Computed values

gaseous Ti(OMe)4(SMe2) (name: (dimethyl sulfide)tetramethoxotitanium) was studied in ωB97X-D3(BJ), where its Ti partial atomic charge (Hirshfeld) equals 0.57 e, its minimum Hirshfeld fragment charge q(OMe) of one methoxo ligand equals -0.20 e, its most positive Hirshfeld (stockholder) charge on a coordinated methoxy group equals -0.17 e and its Hirshfeld fragment charge of the dimethyl sulphide ligand equals 0.20 e.